First-principles data

Sc$_{6}$Pd$_{3}$Li$_{2}$Ag (space group No. 71) was studied in GGA-PBEsol, where its density of electronic states g(E) within roughly 0.4 eV on either side of the Fermi level equals 0.833 states/eV per atom, its Hill-averaged shear modulus G$_{H}$ equals 34.57 GPa, its VRH Young's modulus equals 91.70 GPa, its frequency of the highest optical mode at Γ in the computed cell equals 376.6 cm^-1, its ΔH$_{mix}$ relative to Sc$_{2}$PdAg (Fm$\bar{3}$m) and Sc$_{2}$PdLi (Fm$\bar{3}$m) equals -3.170 meV atom⁻¹ and its Poisson's ratio ν$_{H}$ in the Hill approximation equals 0.326.

La$_{6}$Te$_{4}$SO (space group No. 12) was studied in r2SCAN+rVV10, where its density of electronic states g(E) within roughly 0.4 eV on either side of the Fermi level equals 0.560 states/eV per atom and its ΔH$_{mix}$ relative to La$_{3}$Te$_{2}$S (P$\bar{3}$m1) and La$_{3}$Te$_{2}$O (P$\bar{3}$m1) equals 13.63 meV atom⁻¹.

Within r2SCAN+rVV10, Pt$_{2}$Cu$_{3}$Ni$_{3}$ (space group No. 69) is found to have a density of electronic states g(E) within roughly 0.4 eV on either side of the Fermi level of 0.984 states/eV per atom, a spin polarization near E$_{F}$ of -47.00 %, a largest local magnetic moment (spin contribution) of 0.730 Bohr magnetons and a ΔH$_{mix}$ relative to PtNi$_{3}$ (Pm$\bar{3}$m) and PtCu$_{3}$ (Pm$\bar{3}$m) of 57.56 meV atom⁻¹.

Within r²SCAN, Zn$_{4}$Hf$_{4}$BiSb$_{3}$ (space group No. 107) is found to have a density of electronic states g(E) within roughly 0.4 eV on either side of the Fermi level of 0.363 states/eV per atom, a frequency of the highest optical mode at Γ in the computed cell of 185.9 cm^-1 and a ΔH$_{mix}$ relative to ZnHfBi (P4/nmm) and ZnHfSb (P4/nmm) of 4.408 meV atom⁻¹.

Within GGA-PBEsol, IrPtAg$_{2}$Cu$_{6}$ (space group No. 6) is found to have a density of electronic states g(E) within roughly 0.4 eV on either side of the Fermi level of 0.432 states/eV per atom, a Hill-averaged shear modulus G$_{H}$ of 68.11 GPa, a VRH Young's modulus of 181.7 GPa, a frequency of the highest optical mode at Γ in the computed cell of 256.6 cm^-1, a Poisson's ratio ν$_{H}$ in the Hill approximation of 0.334 and a longitudinal wave velocity of the polycrystalline aggregate of 4.702 km/s.

BaSrF2 (space group C2/m) was studied in optB88-vdW, where its density of electronic states g(E) within roughly 0.4 eV on either side of the Fermi level equals 0.362 states/eV per atom.

Within optB88-vdW, Nb$_{3}$CuAu$_{2}$Zn$_{6}$ (space group No. 65) is found to have a density of electronic states g(E) within roughly 0.4 eV on either side of the Fermi level of 0.412 states/eV per atom and a ΔH$_{mix}$ relative to NbCuZn$_{2}$ (P4/mmm) and NbAuZn$_{2}$ (P4/mmm) of -4.404 meV atom⁻¹.

ZnHg$_{2}$Te$_{3}$ (space group No. 24) was studied in PBEsol+D3(BJ), where its density of electronic states g(E) within roughly 0.4 eV on either side of the Fermi level equals 0.076 states/eV per atom.

Within LDA, CaFeCoSi2 (space group I-4m2) is found to have a density of electronic states g(E) within roughly 0.4 eV on either side of the Fermi level of 0.636 states/eV per atom and a ΔH$_{mix}$ relative to CaFe$_{2}$Si$_{2}$ (I4/mmm) and CaCo$_{2}$Si$_{2}$ (I4/mmm) of -10.39 meV atom⁻¹.

Within optB88-vdW, Zr$_{8}$AlIn (space group No. 83) is found to have a density of electronic states g(E) within roughly 0.4 eV on either side of the Fermi level of 1.104 states/eV per atom.

Within vdW-DF-cx, Ta$_{2}$Al$_{3}$Sn (space group No. 69) is found to have a density of electronic states g(E) within roughly 0.4 eV on either side of the Fermi level of 0.419 states/eV per atom.

AlB2-type TaB$_{2}$ (space group No. 191) was studied in r²SCAN, where its density of electronic states g(E) within roughly 0.4 eV on either side of the Fermi level equals 0.321 states/eV per atom, its orientationally averaged unscreened plasma frequency equals 9.376 eV, its in-plane Drude plasma frequency equals 9.240 eV, its c-axis Drude plasma frequency equals 9.641 eV, its orientationally averaged ρλ figure of merit equals 5.705 10⁻¹⁶ Ω m² and its ρ$_{0λ}$ within the basal plane equals 5.792 10⁻¹⁶ Ω m².

Within GGA-PBEsol, Ag$_{2}$ZnGa (space group No. 69) is found to have a density of electronic states g(E) within roughly 0.4 eV on either side of the Fermi level of 0.278 states/eV per atom and a frequency of the highest optical mode at Γ in the computed cell of 182.2 cm^-1.

Within GGA-PBEsol, BaCdCu2Hg (space group F222) is found to have a density of electronic states g(E) within roughly 0.4 eV on either side of the Fermi level of 0.510 states/eV per atom and a frequency of the highest optical mode at Γ in the computed cell of 181.6 cm^-1.

Within GGA-PBEsol, Hf$_{2}$TiZr$_{6}$Ag$_{3}$ (space group No. 65) is found to have a density of electronic states g(E) within roughly 0.4 eV on either side of the Fermi level of 0.848 states/eV per atom, a Hill-averaged shear modulus G$_{H}$ of 46.89 GPa, a VRH Young's modulus of 123.5 GPa, a frequency of the highest optical mode at Γ in the computed cell of 207.7 cm^-1, a ΔH$_{mix}$ relative to HfZr$_{2}$Ag (P4/mmm) and TiZr$_{2}$Ag (P4/mmm) of 4.887 meV atom⁻¹ and a Poisson's ratio ν$_{H}$ in the Hill approximation of 0.317.

Within r²SCAN, Ta2AlCo5 (space group C222) is found to have a density of electronic states g(E) within roughly 0.4 eV on either side of the Fermi level of 0.658 states/eV per atom, a spin polarization near E$_{F}$ of -38.83 %, a frequency of the highest optical mode at Γ in the computed cell of 380.2 cm^-1, a largest local magnetic moment (spin contribution) of 1.540 Bohr magnetons and a ΔH$_{mix}$ relative to TaAl$_{3}$ (I4/mmm) and TaCo$_{3}$ (I4/mmm) of -20.02 meV atom⁻¹.